Computed values

Task: estimate the HISS result for a (10-11) thin film of yttrium disilicide (approx. thickness 8 Å, Ga instead of the outermost Si).
Answer: calculated energy band gap 0.0 eV

Task: estimate the GGA-PBEsol result for the orthorhombic Ge2Si2Ti5W (100) surface (Cmmm) (3.5 Å thick).
Answer: DOS near E_F (about ±0.2 eV) 1.368 states/eV per atom

Q: What does HSEsol give for the (110) surface of Pd2Ag2Al (I4/mmm) (6.1 Å film)?
A: The calculated energy band gap is 0.0 eV.

Task: estimate the DFT-LDA result for a neutral Pt vacancy (site 2 of 3) in Pt5PdSe12 (C2/m) (36-atom cell).
Answer: DOS near E_F (about ±0.4 eV) 0.252 states/eV per atom